Calculated properties

With vdW-DF3-opt2, we obtain for Rn [P63/mmc] a harmonic average of the effective mass of holes over crystal directions of 1.104 m₀, a Hill-averaged shear modulus G_H of 2.43 GPa, a Hill-averaged Young's modulus of 6.14 GPa, an elastic stiffness c11 of 7.82 GPa and an elastic stiffness c12 of 3.19 GPa. Calculations on neon (Ne) [Im-3m] (at 2 GPa) with r2SCAN+D3(BJ) (remark: doubtful) yield a harmonic average of the effective mass of holes over crystal directions of 4.053 m₀. With r2SCAN, we obtain for In4Ga2P3As3 [P-4m2] a harmonic average of the effective mass of holes over crystal directions of 0.122 m₀, a Hill-averaged shear modulus G_H of 36.65 GPa, a Hill-averaged Young's modulus of 93.13 GPa, an elastic stiffness c11 of 123.8 GPa and an elastic stiffness c12 of 26.84 GPa. Calculations on Cl6GaTl [C2] with r2SCAN+D3(BJ) (remark: doubtful) yield a harmonic average of the effective mass of holes over crystal directions of 1.809 m₀. Calculations on Lu2O5Sr2 [P4/mmm] with mBJ yield a harmonic average of the effective mass of holes over crystal directions of 2.224 m₀. Calculations on ordered WS0.75Se1.25 [Pm] with MS2 yield a harmonic average of the effective mass of holes over crystal directions of 0.789 m₀. With SCAN+rVV10, we obtain for H6LaNaRu [F-43m] a harmonic average of the effective mass of holes over crystal directions of 3.042 m₀. With rSCAN, we obtain for Ba3GeTe4 [P4/mmm] a harmonic average of the effective mass of holes over crystal directions of 0.481 m₀ and a median optical transition energy E_med of 3.033 eV. Calculations on cadmium dolomite (Mg0.5Cd0.5CO3) with r2SCAN (remark: doubtful) yield a harmonic average of the effective mass of holes over crystal directions of 2.738 m₀. Calculations on Cu2S3SiTeZn [P1] with r2SCAN yield a harmonic average of the effective mass of holes over crystal directions of 0.523 m₀. Calculations on Ag2CuF4 [Cmce] (+0.5% biaxial strain in the (001) plane) with PBEsol yield a harmonic average of the effective mass of holes over crystal directions of 1.591 m₀, a largest single-site spin moment (m_max) of 0.640 Bohr magnetons, an E(ε) − E(0) of 0.118 meV per atom and an average in-plane normal stress (+ tensile, − compressive) of 0.376 GPa. Calculations on B4CCl6O [R3m] with MS-B86bl yield a harmonic average of the effective mass of holes over crystal directions of 4.920 m₀.